Simulation summary

Q: What does r2SCAN give for the neutral H interstitial (Hᵢ) in Au₇Bi in Fm-3m, no. 225 (32 atoms per supercell)?
A: The max. displacement of host atoms is 0.153 angstrom.

Q: What does r2SCAN give for a neutral Sc interstitial (Scᵢ) in S₃Sc₂ in R-3, no. 148 (30 atoms per supercell)?
A: The max. displacement of host atoms is 0.243 angstrom.

Task: estimate the HSE06+D3 result for a neutral Sn interstitial (Snᵢ) in MgO₆Sn₃Zn₂ in Pmm2, no. 25 (24 atoms per supercell).
Answer: max. displacement of host atoms 3.051 angstrom

Q: What does r2SCAN give for the neutral C interstitial (Cᵢ) in CoFeSb₂Ti₂ in I-42d, no. 122 (24 atoms per supercell)?
A: The max. displacement of host atoms is 0.538 angstrom.

Task: estimate the r2SCAN result for the neutral O interstitial (Oᵢ) in Nb₂PtSi₂ in C2/m, no. 12 (30 atoms per supercell).
Answer: max. displacement of host atoms 0.156 angstrom

Task: estimate the r2SCAN result for the neutral Li interstitial (Liᵢ) in CaMg₆O₈Zn in P4/mmm, no. 123 (32 atoms per supercell).
Answer: max. displacement of host atoms 0.508 angstrom

Q: What does r2SCAN give for a neutral Ga interstitial (Gaᵢ) in Ga₃Hf₅ in P6₃/mcm, no. 193 (32 atoms per supercell)?
A: The max. displacement of host atoms is 0.231 angstrom.

Q: What does r2SCAN+rVV10 give for a neutral Ni interstitial (Niᵢ) in NiTaTe₂ in Pmna, no. 53 (32 atoms per supercell)?
A: The max. displacement of host atoms is 0.334 angstrom.

Q: What does r2SCAN give for the neutral N interstitial (Nᵢ) in AuCa₂Pt in Fm-3m, no. 225 (32 atoms per supercell)?
A: The max. displacement of host atoms is 0.470 angstrom.

Task: estimate the r2SCAN result for a neutral O interstitial in VPt4Ni3 in I4/mmm (32-atom cell) (remark: doubtful).
Answer: max. displacement of host atoms 0.307 angstrom

Task: estimate the r2SCAN result for a neutral Li interstitial in Mg2CdHgTe4 in Amm2 (32-atom cell).
Answer: max. displacement of host atoms 0.148 angstrom

Task: estimate the r2SCAN result for a neutral H interstitial in ScPbIO6 in P312 (27-atom cell).
Answer: max. displacement of host atoms 0.618 angstrom